Calculated properties

Q: What does DFT-r2SCAN give for a sheet of InGaSe2 (space group R3m) (2 layers)?
A: The calculated minimum direct band gap is 1.464 eV.

Q: What does WC give for a (111)-oriented surface of sodium oxide Na2O (space group Fm-3m, cubic) (9.6 Å slab) (remark: doubtful: it includes the strain energy of another functional's geometry)?
A: The γ_surf is 0.36 J m-2.

Q: What does MACE-MPA-0 (machine-learned potential) give for a (100)-oriented surface of hafnium titanium nitride HfTiN (space group Cmmm, orthorhombic) (13.9 Å slab)?
A: The γ_surf is 1.90 J m-2.

Q: What does PBE+D3(BJ) give for Se substituting for N in AlIn3NSb3 (space group R3m) (under +1.2% of biaxial strain in the (0001) plane (on the ordered crystal's own axes), 1 in 4)?
A: The calculated energy gap between occupied and unoccupied states is 0.000 eV.